Calculated properties

Calculations on the ligand transfer F* + AlCl(CH3)2 → CH3* + AlFCl(CH3), which hands CH3 to a top Al atom (originally bonded to 3 O and 3 F; already with 2 CH3 in place of as many F) on fluorinated α-Al$_{2}$O$_{3}$(0001) with 15.3×10¹⁴ F/cm² (lateral cell area of 1.37 nm²) with r2SCAN+rVV10 yield a ZPE contribution to the adsorption energy of the unreacted adsorbed state of 0.01 eV.

With r2SCAN+rVV10, we obtain for the etch step (*Ge)2GeCl2 + H2O(g) → (*Ge)GeCl2(OH) + *GeH (H2O breaking the Ge-Ge back bond; once the site has reacted with 1 Cl2) on Ge(100)-(2×1), with one Cl on each dimer atom (1.28 nm² cell) (remark: includes the strain of a crowded layer) a ZPE(adsorbed reactant state) − ZPE(separated reactants) of 0.07 eV and a ZPE correction to ΔE$_{rxn}$ (product relative to separated reactants) of 0.01 eV.

With r2SCAN+rVV10, we obtain for the ligand transfer F* + AlCl(CH3)2 → CH3* + AlFCl(CH3), which hands CH3 to a top Ca atom (originally bonded to 7 F) on (111) CaF$_{2}$ (lateral cell area of 1.52 nm²) a ZPE contribution to the adsorption energy of the unreacted adsorbed state of 0.06 eV and a zero-point energy correction to the reaction energy, from separated reactants to separated products of -0.05 eV.

With r2SCAN+rVV10, we obtain for the reaction GeH3SiH3(g) + H* → GeH3* + SiH4(g) (exchange with a surface group; the molecule's Ge atom gives one of its own H atoms to the leaving group, and takes the surface's) at a surface Si atom on H-covered Si(110) (1.25 nm² cell) a vibrational zero-point contribution to the adsorption energy ΔE$_{ads}$ in the pre-reaction complex of 0.01 eV and a zero-point energy correction to the reaction energy (separated reactants to separated products) of -0.02 eV.

With r2SCAN+rVV10, we obtain for the ligand transfer F* + AlCl(CH3)2 → Cl* + AlF(CH3)2, which hands Cl to a top In atom (originally bonded to 6 F; already with 1 Cl in place of as many F) on (01$\bar{1}$2) InF$_{3}$ (lateral cell area of 1.17 nm²) a ZPE contribution to the adsorption energy of the unreacted adsorbed state of 0.02 eV.